Relaxed structures from a DFT study of a free-standing 1.68 nm thick (100) film of PtSi (Pnma); 24 atomic layers, both faces Si-terminated and cut 0.96 Å above the next Pt layer

They can include metastable forms, forms that only their symmetry keeps from distorting, and reference structures, such as a clean host or a free molecule. Many lattices were held, and may come from another functional.

A film (12 Pt and 12 Si atoms), relaxed in PBEsol:
24
Lattice="3.6133 0 0 0 5.953 0 0 0 31" pbc="T T F"
Si 2.71 0.513 7.67
Pt 0.903 1.836 8.502
Pt 2.71 4.247 8.637
Si 0.903 5.496 9.46
Si 2.71 2.434 10.245
Pt 0.903 1.077 11.34
Pt 2.71 4.755 11.414
Si 0.903 3.41 12.261
Si 2.71 0.506 13.111
Pt 0.903 1.853 14.116
Pt 2.71 4.126 14.142
Si 0.903 5.464 15.084
Si 2.71 2.488 15.916
Pt 0.903 1.15 16.858
Pt 2.71 4.829 16.884
Si 0.903 3.483 17.889
Si 2.71 0.433 18.739
Pt 0.903 1.778 19.586
Pt 2.71 4.054 19.66
Si 0.903 5.41 20.755
Si 2.71 2.52 21.54
Pt 0.903 1.271 22.363
Pt 2.71 4.812 22.498
Si 0.903 3.49 23.33

A film (12 Pt and 12 Si atoms), relaxed in r2SCAN:
24
Lattice="3.6133 0 0 0 5.953 0 0 0 31" pbc="T T F"
Si 2.71 0.49 7.55
Pt 0.903 1.81 8.367
Pt 2.71 4.266 8.58
Si 0.903 5.528 9.373
Si 2.71 2.448 10.18
Pt 0.903 1.088 11.265
Pt 2.71 4.741 11.395
Si 0.903 3.396 12.221
Si 2.71 0.494 13.086
Pt 0.903 1.843 14.074
Pt 2.71 4.138 14.153
Si 0.903 5.475 15.08
Si 2.71 2.498 15.92
Pt 0.903 1.162 16.847
Pt 2.71 4.819 16.926
Si 0.903 3.47 17.914
Si 2.71 0.419 18.779
Pt 0.903 1.765 19.605
Pt 2.71 4.065 19.735
Si 0.903 5.424 20.82
Si 2.71 2.552 21.627
Pt 0.903 1.29 22.42
Pt 2.71 4.787 22.633
Si 0.903 3.467 23.45
